When the C_O-Mg_Al associate in corundum (aluminum(III) oxide) (charge -1, spin 1, about C1 symmetry, nucleus: Mg with 5 O at 1.93 to 2.17 Å and 1 C at 2.20 Å, part of the defect, 2.2 Å from the atom with the most spin) is calculated with r2SCAN on HSE06 geometries, the ²⁵Mg quadrupolar coupling constant CQ is 5.39 MHz and the spin density integrated over the atom's Voronoi cell is 0.054 electrons. When Cl on O's site in amorphous Ga-Zn oxide (Ga:Zn = 2:1) (at an O site originally bonded to Ga at 1.84 Å, Ga at 1.86 Å, Ga at 1.87 Å) is calculated with DD-PBE0 (remark: a learned potential made the glass; not checked against measurements; one site in one model), the Fermi level, counted upwards from the conduction band minimum, at which the ion takes two electrons and parts into a neutral O vacancy and a distant ion (charge +1) is -1.11 eV. We ran DFT-HSE06 on C on O's site next to Zr on Si's site in alpha-quartz SiO2 (P3221) (charge +1, spin 1/2, about C1 symmetry, nucleus: O with 2 Si at 1.60 to 1.62 Å, 2.88 Å from the atom with the most spin) (remark: a lower, rearranged state exists) and found that its p-orbital spin population in the atom's PAW sphere is 0.015 electrons. We ran r2SCAN+rVV10 with HSE06 band edges on an Au_i center in cristobalite-like germanium(IV) selenide (I-42d, tetragonal) (remark: a lower state may be missing; a further charge may be stable) and found that its upper limit of the stable charge-state range is 1 e and its lowest thermodynamically stable charge state is 0.00 e. We ran DFT-HSE06 on the Fe_Ga-N_i associate in wurtzite gallium mononitride (charge -1, spin 3/2, about Cs symmetry, nucleus: N with 3 Ga at 1.91 Å and 1 Fe at 2.10 Å, 2.1 Å from the atom with the most spin) and found that its smallest-magnitude principal value of the ¹⁴N hyperfine tensor is 5.08 MHz, its intermediate-magnitude principal value of the ¹⁴N hyperfine tensor is 5.50 MHz, its ¹⁴N HFC tensor principal value of greatest magnitude is 7.81 MHz and its core polarisation term of the ¹⁴N isotropic HFCC is -0.75 MHz. We ran PBE0-D3(BJ)/SMD//B3LYP-D4 on the Si–F bond-breaking reaction of Si(OH)3-F with water in the aqueous phase (2 further explicit waters, in pure water, associative path) (remark: this method missed its lab check; in ωB97M-V/SMD it lies below a neighboring minimum, so is no barrier from that side) and found that its ΔG(TS2, 2 H transfers) vs. separated reactants at 25 °C is 56.2 kJ/mol. When the reaction GeH3SiH3(g) + H* → SiH3* + GeH4(g) (exchange with a surface group; the molecule's Si atom gives one of its own H atoms to the leaving group, and takes the surface's) at a surface Ge atom on H-passivated Ge(001)-(2×1) (2.56 nm² cell) is calculated with rev-vdW-DF2//r2SCAN+rVV10 (remark: not checked against measurements), the pre-reaction adsorption energy, negative when bound is -0.34 eV, the E_rxn (separated products vs. separated reactants) is -0.30 eV, the pre-desorption reaction energy, from separated reactants to adsorbed products is -0.45 eV and the desorption energy of the gas-phase product is 0.15 eV. When an O atom (neighbours In at 2.12 Å (which has 6 O), In at 2.15 Å (5 O), In at 2.16 Å (6 O), In at 2.22 Å (6 O)) in amorphous indium-zinc oxide (5:1 In:Zn) (defect-free, quenched sample 1, 1 eV broadening, energy scale calibrated to ZnO's measured peak) is calculated with r2SCAN with a full core hole (remark: not checked against measurements; a learned potential made the glass), the cross section at the 1st of 2 maxima in the O K-edge NEXAFS spectrum is 1.05 Mb and the σ_abs at O K-edge peak 2 of 2 is 0.96 Mb. When the initial transition state for cleaving the Si-Si bond of Si(OH)3-SiH2F (cluster model of Si) with aqueous F⁻ (3 further explicit waters, etchant at 1 mol/L, associative path; at this point: Si-F forms) is calculated with B3LYP-D4/C-PCM, the r(Si–Si_leaving) is 2.335 Å, the unsigned wavenumber of the imaginary mode is 89 cm^-1, the r(Si–F, forming) is 2.124 Å and the angle between the forming bond and the leaving-group bond is 77 °. We ran ωB97M-V/SMD//B3LYP-D4 with no outer waters on [Cu(C2H3O3)(H2O)] in aqueous solution (distorted T-shaped, singlet, ligand bound by 1 alcohol OH and 1 carboxyl O, protonated at coordinated alcohol O; ligand, in any protonation state: glycolate) and found that its E_HOMO is -8.807 eV, its energy of the lowest unoccupied molecular orbital (which may be diffuse) is 0.570 eV, its implicit solvation energy is -137.5 kJ/mol and its dipole moment μ is 14.37 D. When a Hf atom (bonded to 3 N and 5 C, and to F of the surface) of intact adsorbed HfCp(NMe2)3 on a-HfO2 (6.7 F/nm²) (coverage 0.84 per nm²) is calculated with PBEsol ΔSCF on r2SCAN+rVV10 geometries (remark: its lab check passed, but had no case like this; one small patch, and a learned potential made the glass; the surface is metastable, as it has a lower form; less sure for a transition metal in a compound), the Hf 4f7/2 binding energy shift relative to the substrate peak is 0.17 eV. When ZnO (hexagonal, P63mc) with 6.25% Hf occupancy on the Zn site (2.6×10²¹ cm⁻³) (periodic array of neutral dopants, at the undoped r2SCAN lattice, site symmetry 3m) is calculated with DFT-r2SCAN (remark: not checked against measurements; another form is close in energy, and other methods may prefer it), the relative change in lattice parameter c on relaxing the cell is 0.288 %, the relative linear expansion perpendicular to c expected on cell optimization is 1.656 %, the dopant lattice expansion coefficient β = (Δa/a)/N is 4.54 Å3 and the theoretical shift in band-gap energy when only the dopants' lattice strain is included is -0.037 eV. When near-interface trivalent germanium (two Ge back bonds, one O back bond), GeO2 on Ge(001) (0.9 Å into the Ge from interface 1, total charge 0, reaction: Ge• + HF → Ge-F + H) is calculated with HISS (remark: one path at one site in one model; a route with other bond changes is lower; the path isn't fully converged; the climb out of an intermediate well exceeds this barrier; more than one step, with one saddle converged; the path dips below its end; not checked against measurements), the barrier height for the reverse reaction is 0.35 eV. When F on Se's site in zinc-blende ZnSe (F-43m) (charge +1, F relaxed off the site, no free-carrier scattering, 1e20 defects/cm³) is calculated with r2SCAN + T-matrix and Boltzmann transport (remark: this method missed its lab check on dopants that give free carriers; rough, as a distortion around the defect is nearly unstable), the mean inverse phonon lifetime at 0.5 THz from the defect mass difference alone is 0.014 ns⁻¹, the mean inverse phonon lifetime at 1 THz from the defect mass difference alone is 0.25 ns⁻¹, the mean inverse phonon lifetime at 1.5 THz from the defect mass difference alone is 1.5 ns⁻¹, the mean inverse phonon lifetime at 2 THz from the defect mass difference alone is 6.8 ns⁻¹ and the mean inverse phonon lifetime at 3 THz from the defect mass difference alone is 21 ns⁻¹. We ran DFT-HSE06 on the Li_Al-Si_Al associate in wurtzite aluminium nitride (in its lowest form at each charge) (remark: the spin is unsure; not checked against measurements) and found that its ΔV_rel (q = +1, EF = EV) is 0.9 Å3, its V_rel (q = +1, EF = CBM) is 7.9 Å3, its rate of change of the formation energy with equibiaxial tensile strain in (001), charge +1, Fermi level at the top of the valence band is 50 meV/%, its strain derivative of the defect formation energy for uniaxial stress along [100] (tensile strain positive), charge state +1, EF at the VBM, minimum over defect orientations is 6 meV/% and its formation energy change per unit tensile strain under [100] uniaxial stress, highest value over orientations, q = +1, EF at the valence band maximum is 41 meV/%. We ran DFT-HSE06 on the Au_Si-Mn_i associate in elemental silicon-I (charge 0, spin 2, about Cs symmetry, nucleus: Si with 4 Si at 2.33 to 2.36 Å, 4.83 Å from the atom with the most spin, mean of 2 alike) (remark: sensitive to the k-mesh; the isotropic part lacks core polarization) and found that its isotropic HFCC of ²⁹Si is -6.41 MHz and its axial spin-dipolar term b of the ²⁹Si A-tensor (A∥ = a_iso + 2b) is -0.50 MHz.